DFT results

* α-cristobalite SiO2(101) with a single-silanol surface concentration of 4.9 × 10¹⁴ cm⁻², reaction O-ZrCl3* + H → O-ZrCl2* + HCl (ligand's removal by a hydrogen atom; following O-H* + ZrCl4 → O-ZrCl3* + HCl; the grafted Zr is bonded to one O and one OH of the surface), lateral cell size 1.63 nm²: r²SCAN+rVV10 TS bond length of the new H-Cl bond 1.73 Å, saddle-point distance R(Zr···Cl) of the bond broken in the reaction 2.39 Å, TS imaginary frequency (lower bound) 782 cm-1
* OH/H-terminated Si(100)-(2×1) (one of each per dimer, all OH on the same side of the dimer row), reaction O-H* + AlCl3 → O-AlCl2* + HCl (first ligand exchange), lateral cell size 1.18 nm²: r²SCAN+rVV10 TS bond length of the new H-Cl bond 1.67 Å, TS bond length of the new Al-O bond 1.83 Å, saddle-point distance R(O···H) of the bond broken in the reaction 1.09 Å, saddle-point distance R(Al···Cl) of the bond broken in the reaction 2.67 Å